First-principles data

| compound | space group | system | functional | remark | result |
|---|---|---|---|---|---|
| B3FMg5O9 | Pnma | - | r²SCAN | - | formation energy -2.98 eV/atom |
| Ni7B3 | P63mc | (10-11) surface, ending in 3 Ni over Ni and, on the other side, ending in B over 2 Ni | r²SCAN | - | mean surface energy 2.59 J/m²; mean tensile surface stress averaged over directions 2.6 N/m |
| baddeleyite (zirconium oxide) | - | N_O–Ga_Zr pair | HSE | Ga_Zr–N_O(+6) may not be converged; the host may rearrange around Ga_Zr(+2) | binding energy (positive if they attract) (Fermi level at the host's own trapped hole's level) 2.13 eV |
| Ti2Se2S | R-3m | - | r2SCAN+rVV10 | - | volume 19.1 Å³/atom |
| α-aluminium oxide | R-3c | Zr_Al–Cl_O pair | HSE | some electrons of Cl_O–Zr_Al(-3) may be the host's own; shallow levels aren't counted | lowest stable charge -3 e |
| Sc5Si1.5Sn1.5 | P63/mcm | random alloy | r²SCAN | - | formation energy -0.76 eV/atom |
| praseodymium oxytelluride | I4/mmm | Pr_i center, at the defect's most favorable μ limit | r2SCAN with HSE06 band edges | - | formation energy with Fermi level in mid gap 4.59 eV |
| ordered CdGe0.5Si0.5P2 | I-4 | Al_Si center, at the defect's most favorable μ limit | r2SCAN with HSE06 band edges | - | formation energy with Fermi level at valence band top (charge 0) 1.13 eV; formation energy with Fermi level at valence band top (charge -1) 1.17 eV |